LAK ΔSCF on r²SCAN geometries run on amorphous form of InGaZnO4, Zn atom (with a share of the trapped electrons; neighbours O at 1.98, 1.99 and 2.17 Å; nearest metal In at 2.57 Å; 1.68 Å from the defect) at an O vacancy (charge 0; the missing O was bonded to 3 In and 1 Zn; nearest metals In at 1.7 Å, Zn at 1.7 Å, In at 2.3 Å, In at 2.6 Å and Ga at 3.6 Å) (remark: not checked against measurements; a learned potential made the glass) finished: core-level Zn 2p binding-energy shift (relative to its element's mean in the defect-free film) = 0.50 eV
GGA-PBEsol run on amorphous SiO2 with 4.1 OH per nm², band of the bend of CH bonded to two C and Hf (mixed with the C-C stretch of CH bonded to two C and Hf; the highest in wavenumber of 5 such; 2 modes per cell) at the reacting site before the step O-H* + O-Hf(C5H5)(NMe2)2* → (O)2Hf(C5H5)(NMe2)* + HNMe2 (earlier: HfCp(NMe2)3 binds at O-H and loses NMe2 as HNMe2), 1.5 nm² cell (remark: such values missed their lab check in r2SCAN+rVV10; one small patch, and a learned potential made the glass) finished: harmonic wavenumber (intensity-weighted mean) = 1426 cm-1